Computed values

| Formula | Theory | Remark | Frequency per pathway of exchange descent at the step edge at 25 °C [s⁻¹] | Frequency per pathway of exchange descent at the step edge at 100 °C [s⁻¹] | Frequency per pathway of exchange descent at the step edge at 250 °C [s⁻¹] | Frequency per pathway of exchange descent at the step edge at 400 °C [s⁻¹] |
|---|---|---|---|---|---|---|
| isolated Zn adatom at a close-packed step edge of Rh(100) | transition-state theory on PBEsol | the same calculation in r2SCAN+rVV10 missed its lab check on barriers; the prefactor is assumed, and may be tenfold off | 4.7e-13 | 4.9e-08 | 0.025 | 37 |